Simulation summary

* theta-Al2O3 in C2/m, Ga on Al's site next to N on O's site, charge 0, spin 1/2, on the Al site with 4 O at a mean 1.77 Å and the O site with 3 Al at a mean 1.79 Å, about C1 symmetry, nucleus: N with 2 Al at 1.82 to 1.90 Å and 1 Ga at 1.85 Å, part of the defect and with the most spin: HSE06 net p spin on the atom (in its PAW sphere) 0.555 electrons
* HfZrO4 in Pc, Ag on Hf's site, polar orthorhombic phase, Hf and Zr in alternate (001) planes, charge -2, spin 1/2, about C1 symmetry, nucleus: O with 1 Hf at 2.12 Å, 2 Zr at 2.14 to 2.21 Å and 1 Ag at 2.28 Å, 2.28 Å from the atom with the most spin: HSE06 net p spin on the atom (in its PAW sphere) 0.080 electrons
* sinoite (disilicon dinitride oxide), Al_Si-O_N complex, charge +1, spin 1/2, about C1 symmetry, nucleus: O with 2 Si at 1.60 to 1.64 Å, 2.65 Å from the atom with the most spin: HSE06 net p spin on the atom (in its PAW sphere) 0.024 electrons
* cubic yttrium oxide in Ia-3, Sc_Y, charge +1, spin 1/2, on the Y site with 6 O at a mean 2.28 Å, about C1 symmetry, nucleus: O with 4 Y at 2.22 to 2.40 Å, 2.88 Å from the atom with the most spin: HSE06 net p spin on the atom (in its PAW sphere) 0.076 electrons
* rutile germanium dioxide in P42/mnm, Rh_Ge, charge 0, spin 1/2, about D2h symmetry, nucleus: O with 2 Ge at 1.88 Å and 1 Rh at 1.93 Å, 1.93 Å from the atom with the most spin, mean of 2 alike: HSE06 net p spin on the atom (in its PAW sphere) 0.070 electrons
* monoclinic hafnium oxide, Ti_Hf-O_i complex, charge +1, spin 1/2, about C1 symmetry, nucleus: O with 1 O at 1.36 Å, 1 Ti at 2.10 Å and 2 Hf at 2.35 to 2.37 Å, 1.36 Å from the atom with the most spin: HSE06 net p spin on the atom (in its PAW sphere) 0.167 electrons
* MgO in Fm-3m, Ti on Mg's site next to a vacancy of Mg, charge +2, spin 1, about C2v symmetry, nucleus: O with 5 Mg at 2.04 to 2.07 Å, 3.03 Å from the atom with the most spin, mean of 2 alike: HSE06 (remark: HSE06, which gave the structure, may spread the hole too far) net p spin on the atom (in its PAW sphere) 0.107 electrons
* α-quartz silica, Ga_Si-Li_i complex, charge -1, spin 1/2, about C1 symmetry, nucleus: O with 1 Si at 1.58 Å, 1 Li at 1.82 Å and 1 Ga at 2.01 Å, 2.01 Å from the atom with the most spin: HSE06 (remark: this charge is never the stable one) net p spin on the atom (in its PAW sphere) 0.005 electrons
* zircon-type hafnium silicate, P_Si-Si_Hf complex, charge 0, spin 1/2, about C1 symmetry, nucleus: O with 1 Si at 1.62 Å and 1 Hf at 2.18 Å, 2.3 Å from the atom with the most spin: HSE06 net p spin on the atom (in its PAW sphere) 0.045 electrons
* wurtzite aluminum nitride, Y_Al-N_i complex, charge +2, spin 1/2, about C1 symmetry, nucleus: N with 4 Al at 1.86 to 1.89 Å, 2.69 Å from the atom with the most spin: HSE06 net p spin on the atom (in its PAW sphere) 0.035 electrons